Simulation summary

r2SCAN meta-GGA gives a (1 0 1) slab of BaPdSi3 [I4mm, No. 107] (terminated by half a plane of Ba over Si and Si) a work function of 2.39 eV.
HSE06 hybrid DFT gives Mg at the Ga position (MgGa) in CuPt-ordered Ga2AsP [R3m, No. 160] (site 3a at 0 0 0.5) a transition level above valence band (0/-1) of 0.04 eV and a transition level below conduction band (0/-1) of 1.81 eV.
r2SCAN meta-GGA predicts that a dilute Mo solute in Zr6Co16Si7 [Fm-3m] (remark: it replaces Zr; with a chemical potential of -1.74 eV for the replaced atom) has a heat of solution from its element of -0.04 eV.
r2SCAN with HSE06 band edges predicts that Al on Zr's site in ZrGeO4 [I41/a] (remark: further charges may be stable) has a transition level above valence band (+3/-1) of 1.16 eV and a transition level below conduction band (+3/-1) of 4.61 eV.
r2SCAN with HSE06 band edges gives an Ag self-interstitial (Ag_{i}) in KAgO [I4/mmm, No. 139] (in the growth that favours it most) a formation energy with Fermi level at valence band top (charge +1) of 0.44 eV, a formation energy with Fermi level at valence band top (charge 0) of 1.46 eV and a formation energy with Fermi level at valence band top (charge -1) of 3.57 eV.
r2SCAN meta-GGA gives a dilute F solute on C's site in alpha-Ta2C [P-3m1] a heat of solution at saturation of 3.54 eV and a change of volume of 1.5 Å³ per solute atom.
r2SCAN meta-GGA gives a (1 0 1) slab of FeCo2Ge2 [Pmma, No. 51] (terminated by Ge over Co and, on the other side, terminated by Ge over FeCo) a mean surface energy of 1.73 J/m² and a mean tensile surface stress averaged over directions of 1.7 N/m.
r2SCAN meta-GGA predicts that a (1 1 0) slab of CePt4In [F-43m, No. 216] (terminated by half a plane of Pt over CePt2In) has an outer atoms move out from slab middle (Pt) of -0.33 Å.
HSE06 hybrid DFT gives Mo at the As position (Mo_{As}) in Ag2VO2(AsO4) [P-1, No. 2] a transition level above valence band (+1/0) of 1.97 eV and a transition level below conduction band (+1/0) of 0.94 eV.
r2SCAN meta-GGA gives a (0001) slab of La2Si3O9 [P63/m, No. 176] (terminated by La over 3 O) a tensile surface stress averaged over directions of -1.9 N/m.
r2SCAN meta-GGA gives a (1 1 0) slab of Ag2CdSiSeS3 [Cm, No. 8] (terminated by half a plane of Cd over Se, from the bulk band edges) an electron affinity of 4.07 eV.
HSE06 hybrid DFT predicts that F at the O position (FO) in Sc2(SeO3)2(SeO4) [P21/c, No. 14] (site 4e at 0.23 0.53 0.48) has a transition level above valence band (+1/0) of 2.81 eV, a transition level below conduction band (+1/0) of 2.85 eV, a transition level above valence band (0/-1) of 3.43 eV and a transition level below conduction band (0/-1) of 2.23 eV.
r2SCAN with HSE06 band edges gives N at the Se position (NSe) in calcium selenogallate [Fddd, No. 70] (site 32h at 0.0 0.09 0.25) (remark: further charges may be stable) a transition level above valence band (0/-1) of 0.72 eV and a transition level below conduction band (0/-1) of 2.31 eV.
HSE06 hybrid DFT predicts that diffusion of N-site P via N vacancies in gallium nitride (wurtzite, charge state +1) (remark: this method missed its lab check) has a migration barrier (in all three dimensions) of 4.54 eV.
r2SCAN meta-GGA gives the (101) surface of Ca4P2O [I4/mmm] (ending in half a plane of CaO over Ca) a surface energy of 0.81 J/m².
r2SCAN with HSE06 band edges gives a Ba vacancy (VBa) in Ba3MgSb2O9 [P63/mmc, No. 194] (site 4f at 1/3 2/3 0.09) a transition level above valence band (-1/-2) of 1.14 eV and a transition level below conduction band (-1/-2) of 3.68 eV.
HSE06 hybrid DFT gives the (001) surface of Zr2SeS3 [Pmn21] (ending in 2 S over 2 Zr, from the bulk band edges) an electron affinity of 5.00 eV.
r2SCAN with HSE06 band edges gives an Al self-interstitial (Al_{i}) in tricalcium aluminate [I4/mmm, No. 139] (in the growth that favours it most) (remark: further charges may be stable) a formation energy with Fermi level at valence band top (charge +3) of -4.80 eV, a formation energy with Fermi level at valence band top (charge +2) of -1.59 eV and a formation energy with Fermi level at valence band top (charge +1) of 2.01 eV.
r2SCAN meta-GGA gives a (1 0 0) slab of L21 Pd2MnSn (terminated by 2 Pd over MnSn) a work function of 4.56 eV.
r2SCAN+rVV10 with HSE06 band edges predicts that I at the Se position (ISe) in β-gallium selenide (in the growth that favours it most) has a formation energy with Fermi level at valence band top (charge +1) of 0.47 eV, a formation energy with Fermi level at valence band top (charge 0) of 1.79 eV and a formation energy with Fermi level at valence band top (charge -1) of 3.12 eV.
r2SCAN meta-GGA predicts that a (1 0 0) slab of Sc2MgPd4Al [P4/mmm, No. 123] (terminated by ScMgPd2 over ScPd2Al) has a work function of 3.90 eV.
HSE06 hybrid DFT gives a (2 1 1) slab of Ir3Si7 [Im-3m, No. 229] (terminated by 2 Si over Ir3Si3, from the bulk band edges) an ionization energy of 4.60 eV.
r2SCAN meta-GGA predicts that a (01-12) slab of α-gallium oxide [R-3c, No. 167] (terminated by O over Ga) has a filled surface states above valence top of 0.31 eV, an empty surface states below conduction bottom of 0.19 eV and a tensile surface stress averaged over directions of 0.8 N/m.
r2SCAN meta-GGA gives a (0001) slab of Zr4O [R-3, No. 148] (terminated by 3 Zr over O and 3 Zr and, on the other side, terminated by O over 3 Zr and 3 Zr) a mean surface energy of 1.81 J/m² and a mean tensile surface stress averaged over directions of 0.6 N/m.